First-principles data

formula; space group; case; theory; remark; result
VRu3Ge2(1 0 1); P4/mmm; d_slab = 11.3 Å; DFT (PBEsol); -; work function 4.57 eV
La5Pb3S; P63/mcm; neutral Pb vacancy (V_Pb), supercell size: 36 atoms; DFT (r2SCAN); -; "mean outward shift of the defect site's first shell of neighbours 0.011 Å; largest shift of a host atom 0.123 Å"
Hf6Ta2C5N3; Pm; neutral Hf vacancy (V_Hf) (site 6 of 6), supercell size: 32 atoms; DFT (PBEsol); -; density of states within about 0.4 eV of the Fermi level 0.250 states/eV per atom
Na2HfI6; R-3; nanosheet, number of layers: 1; HSE06+D3; -; theoretical smallest direct gap 3.475 eV
K2TiWN4; I-4; -; hybrid DFT (HSE06); -; "theoretical widest gap near the Fermi level 2.969 eV; theoretical gap between filled and empty levels 2.969 eV"
Cu3Ge; Pm-3m; -; DFT (r2SCAN); -; density of states within about 0.4 eV of the Fermi level 0.318 states/eV per atom
Co2B; I4/mcm; P incorporated on the B sublattice (P_B), x_P = 12.5%; DFT (r2SCAN); -; "lattice constant a 4.962 Å; lattice constant c 4.310 Å; mean distance from the doped site to its 10 nearest neighbours 2.203 Å; change in volume per atom 2.869 %"
Mo2Ru3Ni; Cm; -; DFT (PBEsol); -; volume 13.6 Å³/atom
CaPtSn(10-10); P-62m; d_slab = 6.4 Å; DFT (PBEsol); -; density of states within about 0.2 eV of the Fermi level 0.489 states/eV per atom
Mg2ScPd(1 1 0); F-43m; d_slab = 4.7 Å; hybrid DFT (HSE06); doubtful: it includes the strain energy of another functional's geometry; surface energy 0.96 J/m2
Ce6Ge3Br4Cl2; C2/m; -; r2SCAN+D3(BJ); -; "largest spin moment on one atom 0.934 μB; energy of mixing from Ce2GeBr2 and Ce2GeCl2 in the P-3m1 structure 1.804 meV/atom"
D019 MoIr3; -; Ti incorporated on the Ir sublattice (Ti_Ir), substitution level 1/18; SOGGA; -; density of states within about 0.4 eV of the Fermi level 0.694 states/eV per atom
Mg3Hf3Zr; P63/m; neutral Zr-on-Mg antisite defect (Zr_Mg), 28-site supercell, all Δμ = 0 relative to the elemental phases; DFT (r2SCAN); -; formation energy -0.07 eV
ScAgF4; P21/c; -; PET-MAD-S 1.6 (machine-learned potential); -; bulk modulus 34 GPa
WTi2SiC4; P3m1; Ta substituting for W, 1 in 4; DFT (PBEsol); -; density of states within about 0.4 eV of the Fermi level 0.271 states/eV per atom
BiSb3SeTe5; Cm; sheet, 2 layers; r2SCAN+D3(BJ); -; electron effective mass 0.12 m_e
HfTa4C5; I4/m; S incorporated on the C sublattice (S_C) (next to 2 Hf and 4 Ta), substitution level 1/15; DFT (r2SCAN); -; density of states within about 0.4 eV of the Fermi level 0.311 states/eV per atom
NbPt2; Immm; Ag incorporated on the Nb sublattice (Ag_Nb), substitution level 1/9; r2SCAN+SOC; doubtful: it includes the strain energy of another functional's geometry; substitution energy 2.77 eV
MgLaCoAl2; P4/mmm; -; revTPSS; -; density of states within about 0.4 eV of the Fermi level 0.405 states/eV per atom
La2SeSTe4; Amm2; nanosheet, number of layers: 1; rVV10; -; formation energy -1.22 eV/atom
MgLaRhSi2; I-4m2; Sn substituting for Si, 1 in 10; DFT (PBEsol); -; density of states within about 0.4 eV of the Fermi level 0.500 states/eV per atom
Ga6PAs3Sb2; C222; neutral As-on-Ga antisite (next to 2 As and 2 Sb), 24-atom cell, from the pure elements; DFT (PBEsol); doubtful: it relaxed to a cell whose proportions differ from the given one's by over 8%; formation energy 1.57 eV
Sn2Si2Ge3; P1; -; DFT (PBEsol); -; "lattice constant a 4.144 Å; lattice constant b 4.146 Å; lattice constant c 23.78 Å"
delta3-MoN; -; Fe incorporated on the Mo sublattice (Fe_Mo) (site 1 of 2), substitution level 1/16; DFT (r2SCAN); -; "density of states within about 0.4 eV of the Fermi level 0.382 states/eV per atom; spin polarisation near the Fermi level -2.95 %; net spin moment of the cell 2.016 μB; largest spin moment on one atom 2.986 μB"
FrVTe2(0 0 1); C2/c; d_slab = 11.3 Å; hybrid DFT (HSE06); doubtful; electron affinity 3.65 eV
RuIr3S8; R-3; -; DFT (r2SCAN); -; volume 15.4 Å³/atom
SrCa3Ru2Ga2; Cm; -; DFT (r2SCAN); -; volume 29.8 Å³/atom
ZrTiSe4; P2/m; Na substituting for Ti, 25% Na; r2SCAN+rVV10; -; "lattice constant a 5.978 Å; lattice constant b 3.739 Å; lattice constant c 6.434 Å; mean distance from the doped site to its 6 nearest neighbours 2.840 Å; change in volume per atom 0.562 %"
V3WAl2C2(11-20); P3m1; d_slab = 4.4 Å; r2SCAN+SOC; -; density of states within about 0.2 eV of the Fermi level 0.419 states/eV per atom
Ba5SrTa2N6; Amm2; -; SCAN0; doubtful: it includes the strain energy of another functional's geometry; energy of mixing from Sr3TaN3 and Ba3TaN3 in the Cmcm structure 14.58 meV/atom
Li10N3Br; P-6m2; -; PBEsol+D3; -; "theoretical widest gap near the Fermi level 1.488 eV; theoretical gap between filled and empty levels 1.488 eV"
Cu2CrS4; P-42m; nanosheet, number of layers: 1; hybrid DFT (HSE06); doubtful: the run may have ended in a false, metastable or unconverged electronic or spin state; ionization potential 6.02 eV